Simulation summary

Compound  System  Functional  Remark  Log10 of the net rate per site in s⁻¹, ignoring competing reactions (150 °C)  Log10 of the net rate per site in s⁻¹, ignoring competing reactions (250 °C)  Log10 of the net rate per site in s⁻¹, ignoring competing reactions (350 °C)  Log10 of the net rate per site in s⁻¹, ignoring competing reactions (450 °C)
bare Mo(110)  reaction HBpin → C6H12BO2* + H* (by C-H scission; HBpin = pinacolborane), 1.12 nm² cell, gas at 10 Pa  transition-state theory on r²SCAN+rVV10  this method missed its lab check on sticking probabilities; with estimated vibrations  4.3  4.3  4.3  4.2